compound & symmetry & theory & remark & photon energy hν at the 1 per micron onset of direct absorption [eV] & computed absorption threshold measured from the band-gap energy [eV] & photon energy hν at the 10 per micron onset of direct absorption [eV] & direct optical absorption coefficient α at λ = 589 nm [per μm] & limiting efficiency of a 0.5-micrometre-thick solar cell based on the direct absorption spectrum [%] \\
\hline
CsLiFeCl4 & P-1 & r²SCAN+U+rVV10 shifted to the HSE06 gap & - & 4.19 & 0.25 & 5.18 & 0.00 & 0.0 \\
orthorhombic RaH₄S₃ & Pmc2₁, No. 26 & r²SCAN+rVV10 shifted to the HSE06 gap & - & 4.89 & 0.08 & 5.49 & 0.00 & 0.0 \\
tetragonal Fe₂Nd₂O₃Se₂ & I4/mmm, No. 139 & r²SCAN shifted to the HSE06 gap & 4f levels left out & 3.25 & 0.35 & 3.29 & 0.00 & 2.4 \\
monoclinic C₁₁H₈Br₃HgN₃O & C2/m, No. 12 & r²SCAN+rVV10 shifted to the HSE06 gap & - & 3.10 & 0.29 & 3.19 & 0.00 & 3.6 \\
olivine-type Ca₂GeS₄ & - & r²SCAN+rVV10 shifted to the HSE06 gap & - & 4.05 & 0.34 & 4.25 & 0.00 & 0.1 \\
rhombohedral Ti₂MnNiO₆ & R3, No. 146 & r²SCAN+U shifted to the HSE06 gap & - & 3.42 & 0.02 & 3.56 & 0.00 & 1.6 \\
C22H30MgO10 & P-1 & r²SCAN+rVV10 shifted to the HSE06 gap & - & 4.52 & 0.05 & 4.62 & 0.00 & 0.0 \\
tetragonal VMgAgO₄ & I-4, No. 82 & r²SCAN shifted to the HSE06 gap & - & 4.18 & 0.04 & 4.37 & 0.00 & 0.0 \\